According to transition-state theory on rev-vdW-DF2//r2SCAN+rVV10, the reaction [C4H9S]* + MoCl5 → Cl* + [C4H9S]MoCl4 at a full inhibitor layer of butanethiol (bound by BuSH → C4H9S* + ½ H2; 5.0 per nm²) on Mo(110) with a (2×1) array of threefold-coordinated O adatoms at a coverage of 0.5 ML (surface cell area 1.82 nm², p = 10 Pa) (remark: not checked against measurements; an unconfirmed saddle; each molecule is taken to wait as the bound ion; with estimated vibrations) has a log10(k<sub>rev</sub>/s⁻¹) at 400 °C of 0.0 and a log10 of the reactive sticking coefficient at 400 °C of -8.5.
At the transition-state theory on r2SCAN+rVV10 level, the reaction [C6H6N]* + WF6 → F* + [C6H6N]WF5* at a full inhibitor layer of aniline (bound by aniline → C6H6N* + ½ H2; 2.7 per nm²) on bare W(110) (1.48 nm² cell, gas at 10 Pa) (remark: not checked against measurements; from a constrained structure, not a true saddle; with estimated vibrations) shows a log10(k<sub>rev</sub>/s⁻¹) at 400 °C of 5.3.
At the transition-state theory on r2SCAN+rVV10 level, the reaction O-H* + MoF6 → O-MoF5* + HF (with that O pulled off the surface in the product's settled form) on hydroxylated (0001) face of hexagonal wurtzite ZnO with OH in bridging positions at 5.6 groups per nm² (surface cell area 1.08 nm², p = 10 Pa) (remark: this method missed its lab check on sticking probabilities; the polar slab has an unscreened field; the saddle may be that of another motion) shows a log10(k<sub>rev</sub>/s⁻¹) at 250 °C of 10.5 and a log10 of the reactive sticking coefficient at 250 °C of 0.0.
According to transition-state theory on HSE06-D3(BJ)//r2SCAN+rVV10, the reaction Mo(NMe2)3* + H2 → MoH(NMe2)2* + HNMe2 (with further changes of bonds) on hydroxylated monoclinic ZrO2(-111), with 4.5 bridging OH per nm², carrying the product of O-H* + Mo(NMe2)4 → O-Mo(NMe2)3* + HNMe2 (surface cell area 1.33 nm², p = 10 Pa) (remark: not checked against measurements; a barrierless path may exist; a structure isn't fully relaxed; the precursor's own reaction is doubtful) has a log10(k<sub>rev</sub>/s⁻¹) at 250 °C of 6.6.